Mg2Cd4TeSSe4 [C2/m] by HSE (remark: doubtful: it includes the strain energy of another functional's geometry) -> mixing enthalpy with respect to Immm MgCd2SSe2 and Immm MgCd2TeSe2 2.521 meV/atom